First-principles data

Task: estimate the SevenNet-0 (machine-learned potential) result for tetragonal Ag2UO4 [I4/mmm] (remark: without LO-TO splitting).
Answer: highest-frequency Γ mode without LO–TO splitting 687 cm-1

Q: What does LDA give for cubic RbCaRhF6 [F-43m]?
A: The ΔHf is -2.85 eV atom⁻¹.

Q: What does r2SCAN give for tetragonal Ta4Mn [I4/m] (on the lattice of Ta4Mo)?
A: The mean nearest-neighbour (NN) spacing is 2.735 Å and the avg. NN distance at the Mn site (8 neighbors) is 2.735 Å.

Task: estimate the PBEsol result for hexagonal VNbGe2 [P-6m2] (at 5 GPa).
Answer: average volume per atom 16.3 Å³/atom